DFT results

AlN, C at the N position neighboring O at the N position ($\mathrm{C_{N}}$–$\mathrm{O_{N}}$), charge -1, spin 1/2, about Cs symmetry, nucleus: N with 4 Al at 1.87 to 1.90 Å, 1.9 Å from the atom with the most spin, mean of 2 alike / HSE06 (remark: this charge is never the stable one; the sign means little, as η is near 1) / quadrupole coupling eQVzz/h of ¹⁴N -0.16 MHz / field-gradient asymmetry η 0.95